* S on Si's site with added H near the SiO₂/Si(001) interface, model 3, depth in Si = 3.7 Å, relative to interface 1: DFT (r2SCAN) (remark: one site in one model; not checked against measurements) energy change on passivation, with atoms exchanged with H₂ molecules and the Fermi level at the centre of the silicon band gap (negative if energy is released) -0.58 eV